With DFT (PBEsol), we obtain for TaNiB [Cmcm] an atomic volume of 11 Å³/atom.

With r2SCAN meta-GGA, we obtain for K3Cu3Sb2 [#166] an incompressibility of 22 GPa.

Calculations on Cs8Na2In2OS7 [#1] with r²SCAN+rVV10 yield a formation energy from the elements of -1.4 eV per atom.

With r2SCAN meta-GGA, we obtain for an Y2Zr3CN4(10-110) slab [#160] (remark: on the second side of (1 0 −1 10), N next to Y, H to N and Y) an Ea(NH3* dissociation, r2SCAN) of 0.56 eV and a r²SCAN transition state energy for dissociative chemisorption of NH3 of -0.23 eV.

Calculations on an Al2GeSe(110) slab [#122] with r²SCAN+rVV10 yield a γ_surf of 0.8 J m-2.

Calculations on an Er2Pt9Ga3(100) slab [#15] with r2SCAN meta-GGA yield a WF of 4.7 eV.

With r2SCAN meta-GGA, we obtain for Fe2VAl [#139] a theoretical density of 6.95 g/cm3, a decomposition energy (negative if stable) of 29 meV/atom and an E_coh per atom of 4.63 eV per atom.

With r2SCAN meta-GGA, we obtain for the (133) surface of Ce4CuO9 [Fmmm] an adsorption energy of H2O at a cation site of -1.08 eV, an adsorption energy of NH3 at a cation site of -1.31 eV and an E_ads(H2O) − E_ads(NH3) on a metal or metalloid ion of 0.23 eV.